First-principles data

compound; space group; method; result
Nb3Ta8W2; P-1, No. 2; r2SCAN meta-GGA; mean atomic volume 17.6 Å^3/atom
GeI2Cl; C2/m; r2SCAN+rVV10; E_form -0.55 eV atom⁻¹
CrF36Y11; P1, No. 1; r2SCAN meta-GGA; "elastic shear modulus 45 GPa; Young modulus 120 GPa"
CoTe7Se8O32; P1; HSEsol; "theoretical density 4.76 g/cm3; E_hull (compound itself excluded from the hull) 45 meV per atom"